V substituting for Zr in amorphous Ru50Zr50, mean value over the sites sampled / RPBE on r2SCAN geometries (remark: not checked against measurements; a learned potential made the glass; only 1 site gave a value; sites were chosen for an easy hop of the host's atom) / binding energy of the solute–V_Zr pair at neighbouring sites (positive = bound): -0.20 eV / migration barrier into a neighboring Zr vacancy: 0.47 eV
rhombohedral perovskite lanthanum aluminate, tungsten substituting for aluminum (WAl) / r2SCAN / nearest-neighbour W–O distance, charge state 0: 2.03 Å / off-centre displacement of the W atom at charge 0: 0.00 Å / nearest-neighbour W–O distance, charge state -1: 2.06 Å / off-centre displacement of the W atom at charge -1: 0.00 Å
F-43m phase of GaP with Cd-for-Ga substitution at 6.25% of the Ga positions (doping level 1.5×10²¹ cm⁻³), periodically doped with neutral impurities, r2SCAN cell parameters from before doping, excluding SOC / LAK on r2SCAN geometries (remark: not checked against measurements) / number of delocalised holes introduced per dopant: 1
oxygen at an interstitial site near the junction of monoclinic-phase HfO2(001) and amorphous SiO2, 5.1 Å into the monoclinic HfO2 from interface 2, bonded to 3 Hf + 1 O at charge +2, bonded to 3 Hf at charge -2 / HSE06 (remark: one site in one model; the defect moves or rebonds away from this site) / net spin moment, q = -2: 0.00 μB / distance from the O atom to its nearest bonded neighbor, Hf, in the -2 charge state: 2.035 Å / intrinsic atomic orbital (IAO) partial charge of O in charge state -2: -0.74 e
F-decorated O vacancy close to the interface of Si4O5N2 on Si(001), d_int = 0.6 Å (in Si, from interface #2) / HSE06 (remark: one site in one model; this method missed its lab check) / A_iso(29Si) of the atom with the highest spin population, q = 0: -206.8 MHz
monoclinic hafnium oxide, tantalum-hydrogen pair (Ta_Hf–H_i), charge -1, C1 symmetry, local vibrational mode: the 3rd highest of 3 / r2SCAN / KE(defect H)/KE(mode): 0.86 / mode KE fraction on one nearby O: 0.10
amorphous Ga-Zn oxide (Ga:Zn = 1:1), Zn atom (bonded to 4 O; 3.95 Å from the defect) at interstitial H (charge -1; as H on metal; nearest metals Zn at 1.7 Å, Zn at 1.8 Å, Zn at 2.3 Å, Zn at 2.4 Å and Zn at 2.7 Å) / r2SCAN (remark: such values missed their lab check; a learned potential made the glass; usually not the lowest form at this charge; includes a lasting rearrangement of the glass) / ⁶⁷Zn quadrupole coupling C_Q (eQV_zz/h): 21.9 MHz / asymmetry parameter of the nuclear quadrupole interaction: 0.04
N vacancy with added H near the Al2O3/GaN(0001) interface, 1.5 Å from the Al2O3/Ga-face GaN(0001) interface (interface 1), on the GaN side / HISS (remark: one site in one model; the defect moves or rebonds away from this site; includes a wider rearrangement of the stack; not checked against measurements) / binding energy of H relative to a free H atom (positive if bound), charge state +1 before and after binding: 0.23 eV
pristine Co(0001), ordered monolayer of the carboxylic acid C19H38O2 (R-COOH → RCOO* + ½ H2, R = octadecyl), 4.76 molecules/nm², 1 per cell / optB88-vdW on rev-vdW-DF2 geometries (remark: not checked against measurements; noisy by about 0.05 eV) / bare-substrate work function: 5.25 eV
Si(100)-(2×1), with one H on each dimer atom, reaction Si-H* + InMe2(dmp) → Si-InMe(dmp)* + CH4 (ligand exchange on a hydrogen-ended surface; dmp = 3-dimethylaminopropyl), 1.18 nm² cell / r2SCAN+rVV10 (remark: not checked against measurements; includes a rearrangement after desorption) / ΔE_des (gaseous product): -0.08 eV
amorphous In-Ga-Zn-O (In:Ga:Zn = 2:1:1), O atom (neighbours Ga at 1.92 Å (which has 4 O), In at 2.11 Å (5 O), In at 2.17 Å (5 O), In at 2.27 Å (6 O)), quenched structure 5, no defects, broadening of 1 eV, energy axis shifted so the ZnO peak matches experiment / r2SCAN with half a core hole (remark: not checked against measurements; a learned potential made the glass) / O K-edge XANES peak height (absolute cross section, peak 1 of 3): 1.14 Mb / absolute height of the 2nd of 3 peaks in the oxygen K-edge absorption spectrum: 0.78 Mb / σ_abs at the 3rd of 3 O K-edge peaks: 0.42 Mb
hydroxylated β-Ga2O3(010) with 5.8 terminal and 5.8 bridging OH/nm², reaction O-H* + Sn(iPr)(NMe2)3 → O-Sn(iPr)(NMe2)2* + HNMe2 (first ligand exchange), surface supercell of 1.37 nm² / ωB97M-V//r2SCAN+rVV10 (remark: not checked against measurements) / E_ads before reaction (negative = bound): -1.38 eV / energy of reaction between isolated reactants and isolated products: -1.30 eV / reaction energy at the most stable site found, from separated reactants to separated products: -1.55 eV / product-complex energy relative to the separated reactants (products adsorbed, not yet desorbed): -1.68 eV / energy required to desorb the gaseous product: 0.38 eV
H-covered Ge(111), reaction H* + H* → H2(g) (recombinative desorption) at two neighbouring top atoms (Ge-H and Sn-H), 1.25 nm² cell / HSE06-D3(BJ)//r2SCAN+rVV10 (remark: not checked against measurements) / reaction energy ΔEr to the isolated products: 1.28 eV / ΔE_rxn (adsorbed products, before desorption): 1.17 eV / energy required to desorb the gaseous product: 0.11 eV
NH2NH adsorbed on the Rh(211) surface precovered with 5.6 × 10^14 Cl atoms/cm², A = 1.07 nm² / rev-vdW-DF2 (remark: this method missed its lab check on clean surfaces) / formation energy ΔEf with respect to gaseous NH3 and H2: 0.65 eV / change in adsorbate binding energy from the clean surface (positive = weakened, negative = strengthened): 0.34 eV
aqueous cleavage of the In-N bond of InF2(H2O)-NHIn(OH)2(H2O) (a cluster model of InN) by H2O2 (keeping its O-O bond), 3 extra explicit H2O, [etchant] = 1 M, incoming ligand coordinates to the metal first / r2SCAN-D4/SMD//B3LYP-D4 (remark: this method missed its lab check; the change with temperature is unreliable; the metal has fewer neighbors than in many solids, so may react far more easily than its film; the metal may hold too few waters; ωB97M-V's barriers on metals are below measured ones; forms with a further bridge, which can be much lower, were left out) / log10 of the pseudo-first-order Eyring rate constant per bond in s⁻¹ at 80 °C and 1 mol/L etchant: 3.4
OH-terminated amorphous SiO2 (4.1 OH nm⁻²), band of the Si-O stretch of OH bonded to Si (mixed with the bend of OH bonded to Si; motion of the slab's own bonds; the higher in wavenumber of 2 such; one mode per cell) at the reacting site before the step O-H* + Hf(NEtMe)4 → O-Hf(NEtMe)3* + HNEtMe, simulation cell of 1.5 nm² / r2SCAN+rVV10 (remark: not checked against measurements; one small patch, and a learned potential made the glass) / IIR per cell (E ⊥ surface): 1.9 km/mol
reaction Al(iPr-amd)(C2H5)2* → Al(C2H5)2* + iPr-amd* on Al/Cu-terminated θ-CuAl2(101), iPr-amd: N,N'-diisopropylacetamidinate / harmonic transition-state theory on RPBE//rev-vdW-DF2 / log10 kb (s⁻¹ per site, unit coverages) at 300 °C: 6.5 / log10 γ at 300 °C, γ = reaction probability per gas-surface collision: -18.6
clean (110)-oriented RuAl surface, surface Ru atom (bonded to 6 Al and 4 Ru, and to 2 C of the adsorbate; 0.2 Å above the adsorbate-free surface's top heavy atom; one of 3 alike) beside intact adsorbed (benzene)(1,3-cyclohexadiene)ruthenium, adsorbate coverage of 1.00 per nm² / RPBE ΔSCF on r2SCAN+rVV10 geometries (remark: its lab check passed, but had no case like this; partly dissociated, with a bond stretched by over 18%; its calibration, in a metal, may not carry over; at best metastable, as a reacted form is lower) / EB(Ru 3d5/2) (EF = 0, calibrated to one experimental line): 279.02 eV
A-lanthanum oxide, germanium-vacancy pair (GeLa–VLa), charge -2, atom: O with 3 La at 2.28 to 2.30 Å, 2.5 Å from the defect / HSE06 ΔSCF on r2SCAN geometries (remark: such values missed their lab check) / O 1s BE shift referenced to the same crystallographic site in the pristine host: -0.64 eV / O 1s core-level shift with respect to the site-averaged pristine bulk value: -0.51 eV
fluorinated monoclinic HfO2(-111), with 18.3 F per nm², reaction Hf(C2H5)2* + F* + Zn(C2H5)2(g) → Hf(C2H5)3* + ZnF(C2H5)(g) at a top Hf atom (originally bonded to 6 F; already out on the surface, 6.3 Å from its lattice site), in a rebuilt form of the surface, 1.31 nm² cell / HSE06-D3(BJ)//r2SCAN+rVV10 (remark: not checked against measurements; the surface has many rebuilt forms, and lower ones may exist; the surface is metastable, as it has a lower form) / ΔE_uptake of the ligand: 1.25 eV
zinc-blende GaAs [F-43m], Ta on Ga's site, charge +2, atom: As with 1 Ta at 2.47 Å and 3 Ga at 2.53 Å, 2.5 Å from the defect / r2SCAN / ground-state Bader charge of As: -0.81 e / change in As Bader charge relative to the perfect crystal: -0.14 e
H-terminated 4H-SiC(000-1) (one H per top C) with 12.2 H per nm² replaced by F, cell area 0.98 nm² / HSE06//r2SCAN+rVV10 (remark: a rebuilt layer, which a real surface needn't reach; on the hexagonally stacked one of this polytype's two terraces; r2SCAN+rVV10 missed its lab check on level shifts) / highest occupied state of the slab's upper half relative to the vacuum level: -7.85 eV / vacuum-referenced CBM projected on the upper half of the slab: -5.51 eV
SiO2 on the polar faces of 4H-SiC, C atom (bonded to 1 H at 1.08 Å and 3 Si at 1.89 to 2.13 Å; 3.1 Å from the defect's centre; 0.5 Å into the amorphous SiO2 from the interface at the Si face (0001) of 4H-SiC) at interstitial H (charge -1; 0.6 Å into the amorphous SiO2 from the interface at the Si face (0001) of 4H-SiC) in a stack / HSE06 (remark: one small model of the interface; atoms move off their sites) / IAO partial charge on C in the ground state: -0.94 e
hydroxylated monoclinic ZrO2(-111), with 4.5 bridging OH per nm², C atom (bonded to 2 H, N and C) of intact adsorbed (3-aminopropyl)triethoxysilane, coverage 0.75 per nm² / r2SCAN ΔSCF on r2SCAN+rVV10 geometries (remark: not checked against measurements; a bond of the surface opens) / core-level C 1s binding-energy shift (relative to C bonded to 2 H, N and C in gaseous APTES): -0.36 eV / initial-state part of the C 1s shift (relative to C bonded to 2 H, N and C in gaseous APTES): 0.81 eV / final-state (screening) part of the C 1s shift (relative to C bonded to 2 H, N and C in gaseous APTES): -1.17 eV
amorphous In-Ga-Zn-O (In:Ga:Zn = 1:1:2), O atom (bonded to 4 Zn; 3.33 Å from the defect) at interstitial H (charge -1; as a hydroxyl; nearest metals Zn at 2.4 Å, Zn at 2.5 Å, Zn at 2.5 Å, Ga at 2.5 Å and Zn at 2.9 Å) / LAK on r2SCAN geometries (remark: such values missed their lab check; a learned potential made the glass; it may ionize in a larger cell; metals trap two of the electrons, and in HSE06 such forms are almost never as stable as charge +1) / oxygen-17 quadrupolar coupling C_Q: 1.51 MHz
amorphous In-Ga-Zn oxide (In:Ga:Zn = 2:1:3), O atom (bonded to 2 In and 2 Zn; 3.04 Å from the defect) at an O vacancy (charge 0; the missing O was bonded to 2 In and 2 Zn; nearest metals Zn at 1.4 Å, In at 1.8 Å, Zn at 1.9 Å, In at 2.5 Å and In at 3.5 Å) / r2SCAN (remark: such values missed their lab check; a learned potential made the glass) / oxygen-17 quadrupolar coupling C_Q: 3.21 MHz / asymmetry parameter of the nuclear quadrupole interaction: 0.84
gas-phase dissociative electron attachment e⁻ + Se(tBu)2 → Se(tBu)⁻ + tBu / B2GP-PLYP-D3(BJ)//ωB97X-D3(BJ) (remark: not checked against measurements) / thermochemical threshold at 0 K: 0.50 eV
Li-V co-doped wurtzite AlN with 8.33% Li and 8.33% V on the cation sites, fully relaxed, one Al40Li4V4N48 SQS, uniform switching through the layered hexagonal (P6_3/mmc) structure / PBEsol (remark: not checked against measurements; a structure has almost no gap, so the k-mesh may be too coarse) / switching barrier Eb: 59.2 meV per formula unit / total energy change on polarization reversal with the dopant configuration frozen: -7.0 meV per formula unit
Mn replacing Si at the Σ = 9 (221)[1-10] symmetrical tilt grain boundary in C1 (fluorite) CoSi2, solute coverage 0.79 atoms/nm² / LDA + Landauer transport (remark: the same calculation in r2SCAN missed its lab check on pure metals' clean boundaries; what a magnetic solute adds depends strongly on the functional; the functionals differ on the solute's moment; may not be converged; its magnetic state is unsure) / solute contribution to the specific grain boundary resistance: 0.77 fΩ m² / ASR (area-specific resistance): 2.65 fΩ m² / 1 − T̄ (T̄ = mean electron transmission probability): 68.5 % / Landauer G/A: 0.2589 ×10¹⁵ S/m²
Mg adatom on bare TaC(100) / RPBE (remark: the same calculation in r2SCAN+rVV10 missed its lab check on barriers) / lowest hopping diffusion barrier: 0.187 eV
product complex of the gas-phase protolysis Nb((CH3)3CN)(N(CH3)2)3 + HI → Nb((CH3)3CN)(N(CH3)2)2I + HN(CH3)2, singlet state / r2SCAN-D4//ωB97X-D3(BJ) (remark: not checked against measurements) / enthalpy change from the free reactants at 298 K: -152.1 kJ/mol
interstitial H near the interface of SiO2 on relaxed Si0.75Ge0.25(001), 0.2 Å into the Si0.75Ge0.25 from interface 1, 2 Si neighbours at charge +1, 1 Si at charge -1 / r2SCAN (remark: one site in one model; a metastable level in HSE06; the same calculation in HSE06 missed its lab check) / (+1/0) charge transition level above the VBM of Si0.75Ge0.25: 0.66 eV